bare (110) face of tungsten, reaction Hf(OiPr)4 → Hf(OiPr)3* + OiPr* (Hf(OiPr)4 = tetraisopropoxohafnium) at a full inhibitor layer of butanethiol (bound by BuSH → C4H9* + S* + ½ H2; 2.7 per nm²), less one molecule per cell,, 1.48 nm² cell by r2SCAN+rVV10 (remark: not checked against measurements; a higher saddle may lie on the way; an unconfirmed saddle; the inhibitors move aside, over an unknown barrier) → ΔE<sub>TS</sub> (vs. separated reactants) -1.27 eV, E<sub>TS</sub> − E<sub>IS</sub>, with the adsorbed state as initial state (IS) 0.87 eV, inhibitor-induced shift in transition-state energy (inhibited minus uninhibited surface, each at its best site) 2.21 eV
SiOCH model surface of methylated a-SiO<sub>2</sub> (2.8 Si-CH<sub>3</sub>/nm², 1.4 OH/nm²), reaction O-H* + Ru(EtCp)(dmpd) → O-Ru(EtCp)* + Hdmpd (Ru(EtCp)(dmpd) = (2,4-dimethylpentadienyl)(ethylcyclopentadienyl)ruthenium) at a full inhibitor layer of butylphosphonic acid (bound by BuPO3H2 + OH* → PC4H10O3* + H2O; 0.7 per nm²), 1.45 nm² cell by rev-vdW-DF2//r2SCAN+rVV10 (remark: not checked against measurements; one patch of a glass that a learned potential made; the slab may have a lower form; the top may be a constrained point on the way into the layer) → ΔE<sub>TS</sub> (vs. separated reactants) 1.39 eV, inhibitor-induced shift in transition-state energy (inhibited minus uninhibited surface, each at its best site) 0.91 eV
β-phase Si<sub>3</sub>N<sub>4</sub> (0001) surface functionalized with NH<sub>2</sub> at 6.0 groups/nm² and NH at 6.0 groups/nm², etch step (*N)2SnF2 + HCl(g) → (*N)SnClF2 + *NH (HCl breaking the Sn-N back bond; once the site has reacted with 1 HF; Sn in place of the reacting Si atom; the site also has a dative bond to *NH2), 1.50 nm² cell by HSE06-D3(BJ)//r2SCAN+rVV10 with a ωB97M-V cluster correction (remark: r2SCAN+rVV10 missed its lab check on barriers; a higher saddle may lie on the way) → transition state energy E<sub>TS</sub> referenced to the free reactants 1.99 eV, ΔE‡_rev (from an intermediate) 2.42 eV
amorphous Al<sub>2</sub>O<sub>3</sub> with 7.2 OH/nm², reaction O-H* + MoO2Cl2 → O-MoO2Cl* + HCl at a full inhibitor layer of benzotriazole (bound by benzotriazole + OH* → C6H4N3* + H2O; 3.6 per nm²), less one molecule per cell,, 1.11 nm² cell by HSE06-D3(BJ)//r2SCAN+rVV10 (remark: not checked against measurements; one patch of a glass that a learned potential made; the slab has a lower form) → ΔE<sub>TS</sub> (vs. separated reactants) -0.42 eV, E<sub>TS</sub> − E<sub>IS</sub>, with the adsorbed state as initial state (IS) 0.97 eV, ΔE<sub>r</sub> for forming the adsorbed products from the non-interacting reactants -0.63 eV, ΔE<sub>rxn</sub> (separated reactants → separated products) -0.43 eV
bare Ru(0001), reaction Ru(tmm)(CO)3 → Ru(tmm)(CO)2* + CO* (Ru(tmm)(CO)3 = tricarbonyl(trimethylenemethane)ruthenium) at a full inhibitor layer of methanesulfonic acid (bound by MeSO3H → CH3SO3* + ½ H2; 5.7 per nm²), less one molecule per cell,, 1.57 nm² cell by r2SCAN+rVV10 (remark: not checked against measurements; a structure isn't fully relaxed; a surface atom is drawn up, over an unknown barrier; from a constrained structure, not a true saddle; the inhibitors move aside, over an unknown barrier) → ΔE<sub>TS</sub> (vs. separated reactants) 3.39 eV, E<sub>TS</sub> − E<sub>IS</sub>, with the adsorbed state as initial state (IS) 4.05 eV, inhibitor-induced shift in transition-state energy (inhibited minus uninhibited surface, each at its best site) 7.33 eV
amorphous HfO<sub>2</sub> with 6.7 OH/nm², reaction O-H* + Hf(NMe2)4 → O-Hf(NMe2)3* + HNMe2 (Hf(NMe2)4 = tetrakis(dimethylamido)hafnium) at a full inhibitor layer of bis(dimethylamino)dimethylsilane (bound by SiMe2(NMe2)2 + H* → SiC4H12N* + C2H7N; 1.7 per nm²), 1.19 nm² cell by r2SCAN+rVV10 (remark: not checked against measurements; includes a rearrangement of the surface; one patch of a glass that a learned potential made; the top may be a constrained point on the way into the layer) → ΔE<sub>TS</sub> (vs. separated reactants) 0.06 eV, inhibitor-induced shift in transition-state energy (inhibited minus uninhibited surface, each at its best site) 2.12 eV
bare (111) face of copper, reaction [C2H5O]* + Hf(OtBu)4 → OtBu* + [C2H5O]Hf(OtBu)3 (Hf(OtBu)4 = tetrakis(tert-butoxo)hafnium) at a full inhibitor layer of ethanol (bound by EtOH → C2H5O* + ½ H2; 4.7 per nm²), less one molecule per cell,, 1.48 nm² cell by rev-vdW-DF2//r2SCAN+rVV10 (remark: not checked against measurements; from a constrained structure, not a true saddle) → ΔE<sub>TS</sub> (vs. separated reactants) 0.55 eV, E<sub>TS</sub> − E<sub>IS</sub>, with the adsorbed state as initial state (IS) 1.32 eV